Calculated properties

compound	space group	system	functional	remark	formation energy with Fermi level in mid gap [eV]
Nb9O21(PO4)	I-4	Mo on Nb's site, site 8g at 0.11 0.22 -0.01, in the growth that favours it most	r2SCAN with HSE06 band edges	further charges may be stable; By its imaginary polar vibration the perfect crystal would distort at 0 K, and these numbers are for the undistorted form	-0.83
monoclinic K2(OH)Br	P2_1/m	Ba(K), at (0.21, 0.25, 0.97), Wyckoff 2e, for the growth condition that minimizes the defect's E_f	r2SCAN with HSE06 band edges	further charges may be stable	-0.33
BaTe4O9	C2/c	La on Ba's site, in the growth that favours it most	r2SCAN with HSE06 band edges	-	0.63
orthorhombic La3AlO6	Cmc2_1	Pr(La), at (0, 0.11, 0) on Wyckoff site 4a, growth optimized to form this defect	r2SCAN with HSE06 band edges	-	0.00
monoclinic BiGaIr2S6	P2_1/m	Mn(Ir), at (0.25, 0.25, 0.75), Wyckoff 2e, for the growth condition that minimizes the defect's E_f	r2SCAN with HSE06 band edges	further charges may be stable	0.09
monoclinic Sr2TaN3	C2/c	Ta(Sr), Wyckoff position 8f (0.23, 0.12, 0.42), at the chemical potential limit most favorable to the defect	r2SCAN with HSE06 band edges	-	0.81
bixbyite In2O3	-	Hf(In), 24d (0.28, 0, 0.25), at the defect's most favourable chemical potentials	r2SCAN with HSE06 band edges	further charges may be stable; Its formation energy is below zero at every Fermi level, so either the crystal takes up this defect in bulk, or a competing phase that would limit it isn't listed	-1.51
monoclinic Mg2HfO4	C2/m	Mg(Hf), in the growth environment that most promotes this defect	r2SCAN with HSE06 band edges	further charges may be stable	0.96
B4 ZnO	-	vanadium dopant on a zinc site, in the growth environment that most promotes this defect	r2SCAN with HSE06 band edges	further charges may be stable	-1.01
tetragonal ZnBr2	I4_1/acd	Mn(Zn), in the growth environment that most promotes this defect	r2SCAN+rVV10 with HSE06 band edges	further charges may be stable	0.27
hexagonal Al5C3N	P6_3mc	B(C), at (0, 0, 0.35) on Wyckoff site 2a, growth optimized to form this defect	r2SCAN with HSE06 band edges	-	0.13
tetragonal BaZrO3	I4/mcm	Ba(i), in the growth environment that most promotes this defect	r2SCAN with HSE06 band edges	-	4.10
rhombohedral Al3O3N	R-3m	F(O), in the growth environment that most promotes this defect	r2SCAN with HSE06 band edges	further charges may be stable	0.68
baddeleyite-type NbON	-	Co(Nb), Δμ from equilibrium with the host's decomposition products	r2SCAN with HSE06 band edges	further charges may be stable	5.69
TiSn2O4	P42/mbc	Al on Ti's site, in the growth that favours it most	r2SCAN with HSE06 band edges	further charges may be stable	0.51
PrInO3 perovskite	-	Mg(In), in the growth environment that most promotes this defect	r2SCAN with HSE06 band edges	-	0.15